With the study of a molecule's splitting in DFT (r2SCAN, on a path from the gas that only a learned potential relaxed), we obtain for the (110) surface of Ti3Re2O10 [P42/mnm] (remark: on (110)) an Ea(NH₃(g) dissociative adsorption, r2SCAN) of 0.00 eV.
Calculations on Th₄N₅H(001) [P2/m, no. 10] with r²SCAN (remark: on (001), with the saddle 0.38 eV below the gas) yield an Ea(NH₃(g) dissociative adsorption, r2SCAN) of 0.00 eV.
Calculations on Nd₂YTaN₄(201̄) [C2/c, no. 15] with r²SCAN (remark: on (20−1), with the saddle 0.28 eV below the gas) yield an Ea(NH₃(g) dissociative adsorption, r2SCAN) of 0.00 eV.
Calculations on UHf₃C₄(100) [Pm3̄m, no. 221] with r²SCAN (remark: on the UHfC2 side of (100), with the saddle 0.03 eV below the gas) yield an Ea(NH₃(g) dissociative adsorption, r2SCAN) of 0.00 eV.
Calculations on ScCu₁₄Al(100) [Amm2, no. 38] with r²SCAN (remark: on the ScCu7 side of (100), with the saddle 0.27 eV below the gas) yield an Ea(NH₃(g) dissociative adsorption, r2SCAN) of 0.00 eV.
With r²SCAN, we obtain for the (105) surface of ThGeO [I41/amd] (remark: on (105), with the saddle 0.28 eV below the gas) an Ea(NH₃(g) dissociative adsorption, r2SCAN) of 0.00 eV.
Calculations on SrZr₃C₂N₂(011̄8) [R3̄m, no. 166] with r²SCAN (remark: on (01−18), with the saddle 0.53 eV below the gas) yield an Ea(NH₃(g) dissociative adsorption, r2SCAN) of 0.00 eV.
Calculations on UZr₃C₄(101̄) [P2/c, no. 13] with r²SCAN (remark: on (10−1), with the saddle 0.06 eV below the gas) yield an Ea(NH₃(g) dissociative adsorption, r2SCAN) of 0.00 eV.